Simulation summary

gas-phase reaction H2O + cyclo[CH2SiH2CH2SiH2] → CH3SiH2CH2SiH2OH, second reactant: a molecular model of a carbosilane ring of two Si; surface modeled: a low-k organosilicate / transition-state theory with Eckart tunneling on PW6B95-D3(BJ)//ωB97X-D3(BJ) (remark: not checked against measurements) / log10 of the rate constant in cm³ molecule⁻¹ s⁻¹ (100 °C, high-pressure limit) -31.5 / log10 of the rate constant in cm³ molecule⁻¹ s⁻¹ (200 °C, high-pressure limit) -27.6 / log10 of the rate constant in cm³ molecule⁻¹ s⁻¹ (300 °C, high-pressure limit) -25.1 / log10 of the rate constant in cm³ molecule⁻¹ s⁻¹ (400 °C, high-pressure limit) -23.3
CH$_{2}$C(O)O on Ni(111) / rev-vdW-DF2 / shortest bond from adsorbate C to surface Ni 2.05 Å / shortest bond from adsorbate O to surface Ni 1.95 Å / longest C-H bond length within the adsorbate 1.10 Å / C-C bond length within the adsorbate 1.45 Å / longest C-O bond length within the adsorbate 1.36 Å
α-Al2O3 [R-3c], interstitial N, in its lowest form at each charge / DD-r2SCAN (remark: the same atoms are lower as another defect; a doubtful state; not checked against measurements) / transition level above valence band (-1/-3) 7.09 eV / pressure coefficient of the transition level's height above the valence band (-1/-3) 26 meV/GPa / pressure coefficient of the transition level's depth below the conduction band (-1/-3) 24 meV/GPa
clean Ru(0001), bis(2,4-dimethylpentadienyl)ruthenium adsorbed on a full inhibitor layer of (dimethylamino)trimethylsilane (bound by SiMe3(NMe2) → SiC5H14N* + ½ H2; 1.9 per nm²), less one molecule per cell,, A = 1.57 nm² per cell / optB88-vdW//r2SCAN+rVV10 (remark: not checked against measurements; the inhibitors move aside, over an unknown barrier) / molecular adsorption energy (negative if bound) -1.63 eV